crystal, case, method, remark, minimum F-Ti distance between adsorbate F and surface Ti [Å], minimum C-Ti distance between adsorbate C and surface Ti [Å], minimum O-Ti distance between adsorbate O and surface Ti [Å], largest Δd(C-O) on adsorption [Å], largest C-C bond length change upon adsorption [Å], largest Δd(C-F) on adsorption [Å]
"hexafluoroacetylacetone (enol) adsorbed on bare TiN(111), ending in Ti", "coverage 1.08 per nm², intact", r2SCAN+rVV10, "the slab's magnetism is unchecked; the slab's magnetism is probably much exaggerated; at best metastable, as a reacted form is lower in r2SCAN+rVV10", 2.42, 2.08, 2.04, 0.197, 0.136, 0.085